unsupported (-101) nanosheet comprising 8 cationic layers of m-Hf0.5Zr0.5O2 (P21/c), Hf planes alternating with Zr planes, H2O coverage: 5 per 35 Å² cell on each face
functional: r2SCAN+rVV10
remark: the same calculation in HSE06 missed its lab check; some molecules are loosely bound and turn easily; sensitive to the arrangement of H; the k-mesh can miss a band edge
ionisation energy (from the bulk band edge, mean of both faces): 6.28 eV

free-standing HfO2 slab (parent phase: antipolar orthorhombic Pbca, orientation: (100), cation layers: 6), indexing cell: 10.0 × 5.2 × 5.0 Å, adsorbate: O (as peroxide), coverage per face: 2 O per 26 Å² cell
functional: one-shot HSE06 on r2SCAN+rVV10 orbitals and geometries
remark: this method missed its lab check; the k-mesh can miss a band edge
ionisation energy (from the bulk band edge, face with the higher vacuum level): 10.47 eV
ionisation energy (from the bulk band edge, face with the lower vacuum level): 9.15 eV

unsupported 3-cation-layer (100) slab cleaved from ferroelectric o-ZrO2 (Pca21), polar axis along c, clean surfaces
functional: HSE06 on r2SCAN+rVV10 geometries
remark: not checked against measurements; the film left that phase as it relaxed, and what it became depends on the search; the k-mesh can miss a band edge
ionisation energy (mean of both faces): 8.36 eV
electron affinity (mean of both faces): 3.25 eV
calculated band gap (counting any surface states): 5.10 eV